Formula	Symmetry	System	Method	Result	experiment
CuGeSbI₃	P3̄m1	-	DFT (r2SCAN)	net magnetic moment 0.00 μB per atom	-
Cs₂Ca₂BiSb	P4/nmm	-	r2SCAN+rVV10	bulk modulus 19 GPa	-
Cu₃Be₂B₃Te₈	P4̄	Hᵢ	the study of a defect in HSE06 (with r2SCAN+rVV10's lattice and size correction)	defect's donor level by HSE06, below the conduction-band bottom 1.76 eV; formation energy of interstitial H⁺ at the valence-band top, from H2 gas, by HSE06 1.90 eV	-
Ti8GeSi7	P-1	-	DFT (r2SCAN)	net magnetic moment 0.00 μB per atom	-
Li₃Zn₄VS₈	P4̄	(110) surface plane	DFT (r2SCAN)	ionization potential 5.83 eV	-
CsPd4As2	Cmmm	(010) surface, slab: large	DFT (r2SCAN)	adsorption energy of H by r2SCAN 0.14 eV; adsorption energy of CO by r2SCAN -0.30 eV; adsorption energy of H less that of CO by r2SCAN 0.44 eV	-
HgGa₂O₄	Fd3̄m	-	hybrid DFT (HSE06)	net magnetic moment 0.00 μB per atom	-
Ba₃TiO₅	P4/nmm	-	DFT (r2SCAN)	net magnetic moment 0.00 μB per atom	-
ReIr	P6̄m2	-	DFT (r2SCAN)	density 21.92 g/cm³; energy above competing phases 107 meV/atom; cohesive energy 7.54 eV/atom; states at Fermi level 0.64 per eV per atom	-
KYMgGe2Se6	P312	-	r2SCAN+rVV10	net magnetic moment 0.00 μB per atom	-
RbHf4Zr2TiN8	R-3m	-	DFT (r2SCAN)	share of the equilibrium shape on its main form of face 73 %; elongation of the equilibrium shape 1; sphericity of the equilibrium shape 0.57	-
Ta₃O₆N	Pa3̄	-	hybrid DFT (HSE06)	formation energy -2.58 eV per atom	-
Zr2Fe3Ni	Pmma	-	DFT (r2SCAN)	volume 14.7 Å³ per atom	-
Hg₃(HF)₂(OH)₃F₃	P2₁	-	r2SCAN+rVV10	formation energy -1.29 eV per atom	-
HgRhSiO₄(OH)	Pnma	-	DFT-PBEsol	net magnetic moment 0.00 μB per atom	-
1T-niobium ditelluride	P3̄m1	-	optB86b-vdW	elongation of the equilibrium shape 1; flatness of the equilibrium shape 2.33; share of the equilibrium shape on its main form of face 34 %; mean surface energy of the equilibrium shape 0.38 J/m²; formation energy of a 5 nm particle -0.331 eV per atom; sphericity of the equilibrium shape 0.84	-
LiAgAlBS4	I-4	-	DFT (r2SCAN)	net magnetic moment 0.00 μB per atom	-
BeSi2CN2	Cm	-	hybrid DFT (HSE06)	volume 8.9 Å³ per atom	-
Li13CuZr7N14	P3	-	hybrid DFT (HSE06)	computed band gap with spin-orbit coupling 2.59 eV	-
anti-CdCl2-type cesium oxide	R3̄m	-	hybrid DFT (HSE06)	computed band gap 2.27 eV	band gap = 2.0 eV
Nb₇Co₆Au₆Hg₂Sn₇	Amm2	(001) surface plane	learned potential, on a structure that it relaxed and DFT didn't	adsorption energy of O by a learned potential, on a structure that it relaxed and DFT didn't 2.35 eV; adsorption energy of OOH by a learned potential, on a structure that it relaxed and DFT didn't 4.24 eV; adsorption energy of O less that of OOH by a learned potential, on a structure that it relaxed and DFT didn't -1.89 eV	-
TaPt₃	Pmmn	-	DFT (r2SCAN)	density 20.40 g/cm³; energy above competing phases -73 meV/atom; cohesive energy 7.01 eV/atom; states at Fermi level 0.50 per eV per atom	-
TiSi₁₅C₁₆	P3m1	-	r2SCANh	computed band gap 2.93 eV	-
MgMn₂Rh₄Hg₂H	I4/mmm	face: (0 0 1)	DFT (r2SCAN)	mean surface energy of the equilibrium shape 0.75 J/m²; share of the equilibrium shape on its main form of face 63 %; flatness of the equilibrium shape 3.33; elongation of the equilibrium shape 1; formation energy of a 5 nm particle -0.157 eV per atom; share of the equilibrium shape on {001} 63 %	-